Calculated properties

compound  symmetry  case  theory  result
Au<sub>2</sub>Th<sub>3</sub>BaGe<sub>4</sub>  R-3m  -  r²SCAN  density 9.46 g/cm³; cohesive energy 5.08 eV/atom; states at Fermi level 0.30 per eV per atom
RbAlO2  I-42d  -  r²SCAN  net moment 0.00 μB/atom
Si: silicon with 2 C added and 4 Si removed, in charge state −2, structure aeb0fd  -  -  r²SCAN  energy from the start -2.63 eV
monoclinic HfZrGe$_{2}$  P2$_{1}$/m  -  r²SCAN  density 9.33 g/cm³; energy above competing phases 1 meV/atom; cohesive energy 5.75 eV/atom; states at Fermi level 0.16 per eV per atom
orthorhombic V$_{2}$BN  Cmcm  -  r2SCAN+rVV10  net moment 0.00 μB/atom
cubic NaLi$_{3}$I$_{4}$  Pm$\bar{3}$m  -  HSE  volume 28.9 Å³/atom
Ga2ZrTeO8  P2  -  r²SCAN  energy of formation -2.13 eV/atom
Rb2GeTeO6  P-31c  -  r²SCAN  net moment 0.00 μB/atom
tetragonal KAg$_{2}$TaS$_{4}$  I$\bar{4}$2m  -  r2SCAN+rVV10  energy of formation -0.82 eV/atom
orthorhombic Au$_{2}$InGa$_{2}$Sn  Fmm2  -  r2SCAN+rVV10  net moment 0.00 μB/atom
triclinic HgI$_{3}$Cl  P1  -  r2SCAN+rVV10  net moment 0.00 μB/atom
tetragonal VMn  P4/nmm  (1 0 2) face, spin-paired calculation  GGA-PBE  surface energy 2.87 J/m2
Zr3Cu2As2Te2  R-3m  -  GGA-PBEsol  volume 20.2 Å³/atom
cubic YIn$_{3}$Te$_{4}$  Pm$\bar{3}$m  -  r2SCAN+rVV10  energy of formation -0.71 eV/atom
rhombohedral Pb$_{2}$Cd(BO$_{3}$)$_{2}$  R$\bar{3}$  -  vdW-DF3-opt2  energy of formation -1.85 eV/atom
0.6 µm of Ga2AsP, doped to 1e15 cm⁻³  -  -  VASP (mBJ)  breakdown voltage 30.1 V; electrons' ionisation threshold 3.16 eV